First-principles data

| crystal | space group | system | experiment | functional | remark | result |
|---|---|---|---|---|---|---|
| Ti2Al | - | (010) film, about 9 Å thick, with In for the outermost Al | - | PBEsol | - | work function Φ 4.46 eV |
| Zr$_3$PdNiCuAl$_3$ | P$\bar{6}$ | neutral Al vacancy (VAl), 27-atom cell | - | HSE06 | - | near-Fermi-level density of states (DOS, window half-width ≈ 0.4 eV) 0.503 states/eV per atom |
| LaPd8In2 | P-1 | (010) surface, 12.3 Å film | - | r2SCAN | - | work function Φ 4.55 eV |
| InAl$_4$AsSb$_4$ | R3m | (11$\bar{2}$0) facet, 4.3 Å film | - | MS1 | doubtful: it includes the strain energy of another functional's geometry | surface energy γ 0.48 J/m² |
| Pd$_4$Si | Fdd2 | - | - | r2SCAN-L | - | near-Fermi-level density of states (DOS, window half-width ≈ 0.4 eV) 0.454 states/eV per atom |
| CdGaBiTe | Cm | - | - | PBEsol | - | volume per atom 32.9 Å³ per atom |
| Si$_5$C | Cmc2$_1$ | - | - | OFR2 | - | near-Fermi-level density of states (DOS, window half-width ≈ 0.4 eV) 0.080 states/eV per atom |
| Co$_2$PtNi$_4$ | Imm2 | (100) facet, 6.3 Å film | - | WC | - | near-Fermi-level density of states (DOS, window half-width ≈ 0.2 eV) 1.315 states/eV per atom; degree of spin polarisation around E$_F$ -72.35 %; maximum site-projected spin moment 2.041 μ_B |
| Ca2HgBr6 | C2/m | sheet, 2 layers | - | r2SCAN+D3(BJ) | - | EA 4.85 eV |
| Ba2YS3 | P-3m1 | - | - | HSE06 | doubtful: it includes the strain energy of another functional's geometry | ΔE$_f$ -2.23 eV/atom |
| TiTaO$_4$ | P2/c | (010) facet, 11.3 Å film | - | PBEsol | - | near-Fermi-level density of states (DOS, window half-width ≈ 0.2 eV) 0.544 states/eV per atom; degree of spin polarisation around E$_F$ 89.36 %; maximum site-projected spin moment 0.547 μ_B |
| MnIr2Co | P4/mmm | Cr substituting for Mn, 1 in 8 | - | r2SCAN | doubtful: the cells may be in different spin or electronic states, so their differences needn't come from the stated change | energy of substitution 0.69 eV |
| HfPtNiZn | I$\bar{4}$m2 | - | - | r2SCAN | - | volume per atom 14.8 Å³ per atom |
| CaPt3P | I4mm | (100) surface, 4.0 Å film | - | PBEsol | - | work function Φ 3.89 eV |
| CaAuInGa | C2/m | (100) surface, 10.4 Å film | - | HSEsol+SOC | - | work function Φ 3.22 eV |
| Ba$_2$Y$_2$TeSe$_3$H$_2$ | Fmmm | - | - | HSE06 | - | calculated band gap E$_g$ 1.98 eV |
| V$_3$W$_2$Mo$_3$ | Immm | (100) facet, 4.6 Å film | - | HISS | doubtful: it includes the strain energy of another functional's geometry | surface energy γ 3.90 J/m² |
| Sc4AgCu2Ga | R-3m | - | - | PET-MAD-S 1.6 (machine-learned potential) | - | minimum optical phonon frequency ω$_{min}$ at the Γ point (imaginary modes negative) 71.88 1/cm |
| Sc$_{12}$In$_3$Sn | P4/mmm | - | - | PBEsol | doubtful: the average over energy may be far from the value at the Fermi level itself, and can even change the other way | near-Fermi-level density of states (DOS, window half-width ≈ 0.4 eV) 1.468 states/eV per atom |
| Y$_2$ScAlO$_6$ | R$\bar{3}$ | (11$\bar{2}$0) facet, 5.5 Å film | - | PBEsol | - | surface energy γ 1.14 J/m² |
| SnGe$_3$ | C2/m | neutral Ge vacancy (VGe) (site 3 of 6), 32-atom cell, Sn-rich | - | PET-OMat-S (machine-learned potential) | - | E$_{form}$ 2.18 eV |
| TaV2Fe3 | P4/mmm | (110) surface, 9.9 Å film | - | PBEsol | - | near-Fermi-level density of states (DOS, window half-width ≈ 0.2 eV) 0.828 states/eV per atom |
| Rb2RhCo2S4 | Fmmm | (110) surface, 4.9 Å film | - | r2SCAN | - | total magnetic moment per atom 0.56 μ_B/atom |
| ZrMnGe$_2$ | P4/nmm | (100) facet, 11.2 Å film | - | PBEsol+DMFT | - | largest screened d-shell local moment in the paramagnetic phase 3.466 μ_B; largest unscreened (instantaneous) d-shell local moment 3.631 μ_B |
| Y2Cu3Ga2 | C2/m | - | - | PET-MAD-S 1.6 (machine-learned potential) | - | compression modulus 80 GPa |
| ZnReF$_6$ | R$\bar{3}$ | - | - | LDA | - | maximum site-projected spin moment 2.302 μ_B |
| Rb$_3$K$_3$Cd$_6$As$_4$P$_2$ | C2/m | - | - | r2SCAN | - | calculated band gap E$_g$ 0.35 eV |
| ζ-Nb$_2$O$_5$ | - | Se substitutional on Nb (SeNb), 1 in 8 | undoped Nb2O5 (U3O8 type): band gap 3.3 eV | PBEsol | - | calculated largest eigenvalue gap in the neighborhood of the Fermi level 1.905 eV; calculated energy gap between occupied and unoccupied states 0.089 eV |
| MnFe$_3$CoPd$_2$Ni | C2/m | - | - | MACE-MPA-0 (machine-learned potential) | - | ΔE$_f$ 0.01 eV/atom |
| BiSb$_5$Se$_6$Te$_3$ | Cm | - | - | r2SCAN+D3(BJ) | - | calculated band gap E$_g$ 0.58 eV |
| TaWMo | I4mm | - | - | LDA | - | near-Fermi-level density of states (DOS, window half-width ≈ 0.2 eV) 0.394 states/eV per atom; average Fermi velocity 7.982 10⁵ m/s |
| LuAgTe$_2$ | P$\bar{4}$2$_1$m | (100) facet, 6.9 Å film | - | PBEsol | - | surface energy γ 0.43 J/m² |